Computed values

When trigonal AlAs₃Ga₃P [P3m1] is calculated with r2SCAN, the directional harmonic mean hole mass ⟨1/m_h*⟩⁻¹ is 0.207 m_e.

We ran MEAM (force field) on tetragonal NiW₄ [I4/m] (remark: doubtful: it relaxed to a cell whose proportions differ from the given one's by over 8%) and found that its average volume per atom is 14.8 Å³/atom.

We ran SOGGA on Mo4Au3O12 [Im-3] (+1% biaxial strain in the (001) plane) and found that its calculated band gap E_g is 0.00 eV.

When tetragonal AgIr₈ [I4/mmm] is calculated with rSCAN, the D(E) averaged from about 0.2 eV below to about 0.2 eV above E_F is 1.083 states/eV per atom.